{"formula": "TiFe2Si (titanium iron silicide)", "sg": "Fm-3m, no. 225", "case": "(110) slab, 6.0 Å slab", "xc": "r2SCAN+rVV10", "remark": "doubtful", "workfunction [eV]": 4.51}
{"formula": "PdSn", "sg": "P63/mmc", "case": "(11-20) surface, 6.1 Å film", "xc": "HSE06", "workfunction [eV]": 4.52}
{"formula": "WRuGe2 (tungsten ruthenium germanide)", "sg": "Fm-3m, no. 225", "case": "(110) slab, 8.6 Å slab", "xc": "r2SCAN+D3(BJ)-ATM", "workfunction [eV]": 4.50}
{"formula": "Nb-W-Mo compound Nb3WMo8", "sg": "Immm, no. 71", "case": "(001) slab, 4.7 Å slab", "xc": "HSE06", "workfunction [eV]": 3.75}
{"formula": "La2SbTe3", "sg": "P4/nmm", "case": "(100) surface, 6.6 Å film", "xc": "PBEsol", "workfunction [eV]": 4.08}
{"formula": "Nb-Co-Cu-In compound NbCoCuIn", "sg": "F-43m, no. 216", "case": "(110) slab, 6.5 Å slab", "xc": "SCAN+rVV10", "workfunction [eV]": 4.66}
{"formula": "TaPt2", "case": "(001) film, about 10 Å thick, with Pd for the outermost Pt", "xc": "PBEsol", "workfunction [eV]": 4.88}
{"formula": "Y5PdIn4", "sg": "P4/mmm", "case": "(101) surface, 10.3 Å film", "xc": "HSE06", "workfunction [eV]": 3.51}
{"formula": "Ca5Au4Ge (calcium gold germanide)", "sg": "P4/mmm, no. 123", "case": "(110) slab, 10.0 Å slab", "xc": "r2SCAN", "workfunction [eV]": 2.92}
{"formula": "Sc4SiTe3", "sg": "I4/mmm, no. 139", "case": "(100) slab, 8.5 Å slab", "xc": "PBEsol", "workfunction [eV]": 3.49}
{"formula": "Co-Ag-Al compound Co4AgAl5", "sg": "P4/mmm, no. 123", "case": "(110) slab, 6.0 Å slab", "xc": "LDA", "workfunction [eV]": 4.91}
{"formula": "CaScSe2 (calcium scandium selenide)", "sg": "R-3m, no. 166", "case": "(10-10) slab, 3.4 Å slab", "xc": "HSE06", "workfunction [eV]": 3.91}
{"formula": "Ta-Rh-Ga compound TaRh5Ga4", "sg": "P4/mmm, no. 123", "case": "(110) slab, 4.1 Å slab", "xc": "HSE06", "workfunction [eV]": 4.61}
{"formula": "BaMg2Ge2", "sg": "I4/mmm", "case": "(100) surface, 9.2 Å film", "xc": "HSE06", "workfunction [eV]": 3.02}
{"formula": "ZrPt2Si2 (zirconium platinum silicide)", "sg": "P4/nmm, no. 129", "case": "(100) slab, 3.9 Å slab", "xc": "HSE06", "workfunction [eV]": 4.14}
{"formula": "V-Ni-Ga compound VNiGa", "sg": "P-6m2, no. 187", "case": "(11-20) slab, 10.1 Å slab", "xc": "r2SCAN", "workfunction [eV]": 4.80}
{"formula": "AgCuO2 (silver copper oxide)", "sg": "P21/c, no. 14", "case": "(001) slab, 4.8 Å slab", "xc": "r2SCAN", "workfunction [eV]": 5.79}
{"formula": "NbMo", "sg": "Pm-3m", "case": "(110) surface, 13.6 Å film", "xc": "LDA", "workfunction [eV]": 4.77}
{"formula": "Rb2HgGeSe4", "sg": "I-42m, no. 121", "case": "(001) slab, 17.3 Å slab", "xc": "LDA", "workfunction [eV]": 5.39}
{"formula": "AuCu8", "case": "(101) film, about 10 Å thick ({311} on the underlying cubic axes)", "xc": "HSE06", "workfunction [eV]": 4.27}
{"formula": "La6NO5", "sg": "C2/m, no. 12", "case": "(010) slab, 16.3 Å slab", "xc": "r2SCAN+rVV10", "workfunction [eV]": 2.93}
{"formula": "Nb-Cu compound Nb2Cu", "sg": "I4/mcm, no. 140", "case": "(101) slab, 13.3 Å slab", "xc": "v2-sregTM", "workfunction [eV]": 4.23}
{"formula": "ZrRuIrAl", "sg": "F-43m", "case": "(110) surface, 8.8 Å film", "xc": "vdW-DF3-opt1", "workfunction [eV]": 4.48}
{"formula": "Pt2Ag3", "sg": "I4/mmm", "case": "(101) surface, 11.0 Å film", "xc": "PBEsol", "workfunction [eV]": 4.85}